Calculated properties

rhombohedral titanium monosulphide [#160]; r²SCAN+rVV10; energy of exfoliation 29.1 meV/Å²; exfoliation energy excluding the vdW contribution 7.7 meV/Å²
orthorhombic TaTi2N3 [#71]; r2SCAN meta-GGA; atomic volume 10 Å^3/atom
cubic Ra4Sb3 [#220]; DFT (PBEsol); incompressibility 28 GPa
tetragonal MnLiTe2 [#122]; r2SCAN meta-GGA; atomic volume 30 Å^3/atom
rhombohedral Sn2Zr2HfN2 [#166]; r2SCAN meta-GGA; atomic volume 17 Å^3/atom
MgZn5O6 [P63cm]; HSE06 hybrid DFT; total magnetic moment per atom 0.0 μ_B/atom
orthorhombic Ga2Mo [#63]; HSE06 hybrid DFT; total magnetic moment per atom 0.0 μ_B/atom
tetragonal Mg7Rb2Te8 [#115]; HSE06 hybrid DFT; calculated min. direct gap 2.58 eV
hexagonal Bi3Nb2Sc3 [#193]; r²SCAN+rVV10; crystal density 8.73 g cm⁻³; decomposition energy ΔE_d (compound minus competing phases) 228 meV/atom; energy of cohesion 4.65 eV atom⁻¹; DOS(E_F) 0.35 per eV per atom
orthorhombic TaTiB3 [#63], (131) face; r2SCAN meta-GGA; WF 4.4 eV
tetragonal Ir2LaGe2 [#129], (100) face; r2SCAN meta-GGA; surface formation energy 1.3 J/m²
triclinic Hf7Ge15O48BAs [#1], nonmagnetic calculation; r2SCAN meta-GGA; atomic volume 14 Å^3/atom